Computed values

polar orthorhombic HfO2 [Pca2_1], O vacancy defect complexed with F substituting for O, at the energy minimum of the migration path
functional: PBEsol
remark: the pair may not be bound; a rival form or path lies close; not checked against measurements
lowest principal elastic dipole moment at charge +3 and E_F = E_v (positive sign: defect expands the lattice): -3.7 eV
middle eigenvalue of the elastic dipole tensor, charge state +3, E_F at the valence band maximum (positive for lattice expansion): 4.4 eV
largest principal elastic dipole component, q = +3, Fermi level referenced to and set at the VBM (positive sign for lattice dilation): 6.9 eV